r²SCAN run on Ga at the Σ3 (111)[1-10] symmetric tilt grain boundary in bcc Mo, one solute atom per 0.69 nm² (remark: this method missed its lab check) finished: segregation energy at the most stable site, relative to a substitutional site in bulk Mo (negative = favorable segregation) = -0.60 eV